* Ta4W3Mo4 (C2/m), (110) surface, 4.4 Å film: PBEsol specific surface energy 3.2 J/m2
* Fe2PtPd (P4/mmm): EAM (force field) min. optical phonon freq. at Γ (imag. as negative) 54.81 cm^-1
* Ir5Rh4 (Immm), (010) surface, 8.1 Å film: r2SCAN density of states within about 0.2 eV of the Fermi energy 1.320 states/eV per atom
* Sc2Sb (P4/nmm): SOGGA density of states within about 0.2 eV of the Fermi energy 0.896 states/eV per atom